formula	space group	system	functional	remark	E<sub>f</sub> [eV]
Mo<sub>2</sub>SSe<sub>2</sub>Te	#160	neutral Mo-on-Te antisite defect, 24-atom cell, from the pure elements	DFT-r2SCAN	doubtful: it includes the strain energy of another functional's geometry	3.66
La<sub>3</sub>Ag<sub>5</sub>Zn<sub>6</sub>	#12	neutral vacancy on the Zn sublattice (8-fold site), 28-atom cell, from the pure elements	r²SCAN+D3(BJ)-ATM	doubtful: it includes the strain energy of another functional's geometry	1.22
Ti<sub>2</sub>WPd<sub>3</sub>Ge<sub>3</sub>	#38	neutral vacancy on the Pd sublattice (site 1 of 2), 36-atom cell, from the pure elements	DFT-PBEsol	-	1.43
Ag3PO4	R3c	neutral H interstitial, 32-atom cell, from the pure elements	DFT-HSE06	doubtful: it includes the strain energy of another functional's geometry	1.07
Zr<sub>3</sub>N	#167	neutral vacancy on the Zr sublattice, 32-atom cell, N-rich	DFT-PBEsol	-	2.37
Pd6Ag5Sn	P2/m	neutral Pd-on-Ag antisite (next to 4 Ag and 8 Pd), 24-atom cell, from the pure elements	PET-OMat-S (machine-learned potential)	-	0.21
MgZnGe<sub>3</sub>O<sub>8</sub>	#8	neutral native Mg interstitial, 26-atom cell, from the pure elements	r²SCAN+rVV10	doubtful: a reported test of magnetic order or of stability may not show what is said of it	0.73
NaAg<sub>3</sub>S<sub>2</sub>	#227	neutral Ag-on-Na antisite defect, 24-atom cell, from the pure elements	DFT-PBEsol	-	2.11
NbCo	#194	neutral vacancy on the Nb sublattice (6-fold site), 36-atom cell, Nb-rich	r²SCAN+SOC	doubtful: it includes the strain energy of another functional's geometry	2.81
MgPb<sub>2</sub>S<sub>2</sub>Se	#139	neutral vacancy on the Mg sublattice, 30-atom cell, from the pure elements	DFT-PBEsol	-	3.61
Ga<sub>5</sub>AlAsSb<sub>5</sub>	#6	neutral interstitial F, 24-atom cell, from the pure elements	r²SCAN+D3(BJ)	doubtful: it includes the strain energy of another functional's geometry	-2.37
Mg<sub>2</sub>OS	#59	neutral native Mg interstitial, 32-atom cell, from the pure elements	DFT-r2SCAN	-	6.19
InGaS<sub>3</sub>	#169	neutral vacancy on the S sublattice (site 1 of 3), 30-atom cell, from the pure elements	DFT-PBEsol	-	2.17
MnGa<sub>2</sub>SbO<sub>8</sub>	#65	neutral vacancy on the Ga sublattice, 24-atom cell, from the pure elements	DFT-HSE06	doubtful: it includes the strain energy of another functional's geometry	11.29
Zr<sub>5</sub>Sn<sub>3</sub>S	#193	neutral vacancy on the Zr sublattice (17-fold site), 36-atom cell, from the pure elements	MACE-MPA-0 (machine-learned potential)	-	2.22
In<sub>3</sub>Ga<sub>5</sub>P<sub>7</sub>As	#25	neutral In-on-P antisite defect (site 1 of 7), 32-atom cell, from the pure elements	AM05	doubtful: it includes the strain energy of another functional's geometry	2.67
CdSb6S8I4	P-1	neutral Sb vacancy (site 2 of 3), 38-atom cell, from the pure elements	DFT-HSE06	doubtful: it includes the strain energy of another functional's geometry	2.48
Li2MgTiO4	I-4m2	neutral Li interstitial, 40-atom cell, from the pure elements	DFT-r2SCAN	-	0.41
YCo2P2	P-3m1	neutral Co vacancy, 30-atom cell, from the pure elements	DFT-PBEsol	-	1.85
ZrSnS2Se2	Cm	neutral S interstitial, 24-atom cell, from the pure elements	LAK	doubtful: it includes the strain energy of another functional's geometry	0.70
MgSc<sub>2</sub>InN	#123	neutral interstitial H, 30-atom cell, from the pure elements	DFT (LDA)	doubtful: it includes the strain energy of another functional's geometry	-0.26
Cs2K2HgAs2	R-3m	neutral As vacancy, 28-atom cell, from the pure elements	DFT (LDA)	doubtful: it includes the strain energy of another functional's geometry	1.95
Hf3Ni4Si2	P31m	neutral Ni vacancy (9-fold site), 27-atom cell, from the pure elements	DFT-PBEsol	-	0.82
MgGeP<sub>2</sub>	#115	neutral vacancy on the P sublattice, 32-atom cell, from the pure elements	PET-OMAD-S+D3(BJ) (machine-learned potential)	-	1.37